formula & symmetry & theory & result \\
\hline
K$_2$AgMgBr$_5$ & Cmc2$_1$, #36 & r2SCAN+rVV10 shifted to the HSE06 gap & optical absorption edge at 1 μm⁻¹ (direct transitions only) 4.30 eV; calculated E$_{onset}$ − E$_g$ 0.16 eV; optical absorption edge at 10 μm⁻¹ (direct transitions only) 5.67 eV; 589 nm absorption coefficient due to k-conserving transitions 0.00 per μm; limiting efficiency of a 0.5-micrometre-thick solar cell based on the direct absorption spectrum 0.0 % \\
Sc6Mg2Fe & Amm2 & DFT (r2SCAN) & ρλ figure of merit along the worst transport axis 65.5 ×10⁻¹⁶ Ω m²; current spin polarisation P -23 % \\
HgPaSnI6 & P-31c & r2SCAN+rVV10 & energy above the convex hull 58 meV/atom; E$_{coh}$ per atom 2.94 eV atom⁻¹; calculated density 5.20 g/cm3; SOC-corrected formation energy -0.717 eV atom⁻¹ \\
Cd2PCl & I-42d & hybrid DFT (HSE06) & calculated E$_g$^dir 2.04 eV; calculated electronic band gap E$_g$ with SOC included 1.96 eV \\
Rb$_2$K$_2$CdAs$_2$ & R$\bar{3}$m, #166 & r2SCAN+rVV10 & energy above the convex hull 6 meV/atom; E$_{coh}$ per atom 2.08 eV atom⁻¹; calculated density 3.05 g/cm3 \\
Ni$_2$AlO$_4$ & Imma, #74 & r2SCAN+U & calculated E$_g$ 0.00 eV \\
Zn$_2$FeRh$_3$O$_8$ & R$\bar{3}$m, #166 & hybrid DFT (HSE06) & max abs(m) in Fe atomic spheres 4.06 μ_B \\
CsKPdF6 & P3m1 & r2SCAN shifted to the HSE06 gap & zero-frequency electronic refractive index 1.61; ε$_∞$ 2.60; index of refraction at 589 nm 1.64; long-wavelength Δn 0.026; birefringence Δn at 589 nm 0.028; V-number 36 \\
Sr3Pt7Zn2 & R-3m & DFT (r2SCAN) & density of states at the Fermi energy including spin-orbit interaction 0.50 per eV per atom \\
Y$_4$GeBiTe$_2$ & P2/m, #10 & r2SCAN+rVV10 & bulk modulus B$_0$ 65 GPa \\
Sr3PdSn3Bi2 & P-62m & r2SCAN+rVV10 & enthalpy of formation -0.73 eV atom⁻¹ \\
Hf$_3$Ni$_3$As$_4$ & I$\bar{4}$3d, #220 & DFT (r2SCAN) & m$_e$* (DOS) 1.0 m_e; effective DOS N$_c$ (T = 300 K) 2.5e+19 cm^-3; energy separation between the two lowest conduction bands 0.00 eV; hole mass 2.4 m_e; m*$_{DOS}$,h 11 m_e; effective density of states for holes at room temperature 8.6e+20 cm^-3 \\